DFT results

Formula	Space group	Functional	Remark	Alloy formation enthalpy from the P21/m parent compounds Pb₂SnS₃ and Cd₂SnS₃ [meV atom⁻¹]
CdPbSnS3	Pm	r2SCAN0	doubtful: it includes the strain energy of another functional's geometry	26.84